Calculated properties

## Hf<sub>3</sub>TiMo<sub>2</sub>C<sub>4</sub>N<sub>2</sub> in C2
DFT (PBEsol) results
enthalpy of formation: -0.9 eV per atom

## Ta<sub>3</sub>Nb<sub>3</sub>Pt<sub>2</sub> in R32
DFT (PBEsol) results
enthalpy of formation: -0.4 eV per atom

## RhCu<sub>3</sub>Ga<sub>3</sub> in P6<sub>3</sub>/m
PET-MAD-S 1.6 (machine-learned potential) results
enthalpy of formation: -0.3 eV per atom

## Ir<sub>2</sub>Pt in Cmcm
r²SCAN+rVV10 results
enthalpy of formation: 0.1 eV per atom

## LaBiPbSnO<sub>6</sub> in R3
PBEsol+D3 results
remark: doubtful: it includes the strain energy of another functional's geometry
enthalpy of formation: -1.9 eV per atom

## In4RbKCs2O4 in P1
MACE-MPA-0 (machine-learned potential) results
enthalpy of formation: -1.1 eV per atom

## LaFAt<sub>2</sub> in R3m
PET-MAD-S 1.6+D3(BJ) (machine-learned potential) results
enthalpy of formation: -2.6 eV per atom

## Ag<sub>3</sub>Al<sub>5</sub> in P3m1
SevenNet-0 (machine-learned potential) results
enthalpy of formation: 0.0 eV per atom